Calculated properties

Ba4Ga3Si (Pmm2), (001) surface | RPBE | ΔE_ads of undissociated NH3 at the RPBE level: -0.39 eV
Sc5O2(5 1 0) slab (C2/c, monoclinic) | RPBE | ΔE_ads of undissociated NH3 at the RPBE level: -0.65 eV